According to r2SCAN+rVV10, L12 Pd3Au [Pm-3m] has a mixing enthalpy (reference states: Au and Pd, both in space group Fm-3m) of -63.39 meV per atom.